Calculated properties

Task: estimate the DFT (PBEsol) result for Al3Pd4Zn [R-3m, no. 166] (wavelength: 633, thickness: 10).
Answer: minimum plasma energy over polarizations 7.35 eV, R at 633 nm 79 %, LSPR quality factor −ε′/ε″ (λ = 633 nm) 2.61, perceptual lightness L* 78, a* value 14 and yellowness (b*) 38

Task: estimate the r2SCAN meta-GGA result for F6I2W [Fmmm, no. 69].
Answer: minimum plasma energy over polarizations 0.03 eV, total solar absorptance of a smooth, flat surface 58 %, LSPR quality factor −ε′/ε″ (λ = 633 nm) 4.82, R at 633 nm 35 % and ΔR between polarizations at 633 nm 95 points

Q: What does r2SCAN meta-GGA give for Nb9Pd [R-3m] (wavelength: 633, thickness: 10)?
A: The minimum plasma energy over polarizations is 4.00 eV, the intermediate-to-maximum principal plasma frequency ratio is 1, the R at 633 nm is 69 %, the LSPR quality factor −ε′/ε″ (λ = 633 nm) is 0.55, the perceptual lightness L* is 84 and the a* value is 2.

Task: estimate the r2SCAN meta-GGA result for MgP [Fm-3m, no. 225].
Answer: minimum plasma energy over polarizations 6.18 eV, total solar absorptance of a smooth, flat surface 26 %, LSPR quality factor −ε′/ε″ (λ = 532 nm) 2.27, R at 532 nm 73 %, T_vis (daylight, 10 nm thick film) 73 % and ΔR between polarizations at 532 nm 0 points

Q: What does r2SCAN meta-GGA give for Hg3Zr [Pm-3m, no. 221]?
A: The minimum plasma energy over polarizations is 4.77 eV, the total solar absorptance of a smooth, flat surface is 42 %, the LSPR quality factor −ε′/ε″ (λ = 633 nm) is 0.00 and the R at 633 nm is 57 %.

Q: What does r2SCAN meta-GGA give for sodium germanide (NaGe) [P4/mmm, no. 123]?
A: The minimum plasma energy over polarizations is 4.39 eV, the total solar absorptance of a smooth, flat surface is 22 %, the LSPR quality factor −ε′/ε″ (λ = 633 nm) is 6.68, the R at 633 nm is 66 %, the T_vis (daylight, 10 nm thick film) is 57 % and the ΔR between polarizations at 633 nm is 86 points.

Task: estimate the r2SCAN meta-GGA result for Li3Lu2Te4 [R-3m, no. 166] (wavelength: 633, thickness: 10).
Answer: minimum plasma energy over polarizations 0.62 eV, intermediate-to-maximum principal plasma frequency ratio 1, photon-energy span of the optically clear window above the lowest-lying plasmon mode 0.00 eV, R at 633 nm 16 %, LSPR quality factor −ε′/ε″ (λ = 633 nm) 0.00 and perceptual lightness L* 51

Q: What does r2SCAN meta-GGA give for NiSbSr [P-6m2, no. 187] (wavelength: 633, thickness: 10)?
A: The minimum plasma energy over polarizations is 1.83 eV, the R at 633 nm is 38 %, the LSPR quality factor −ε′/ε″ (λ = 633 nm) is 0.00, the perceptual lightness L* is 72, the a* value is -11 and the yellowness (b*) is 25.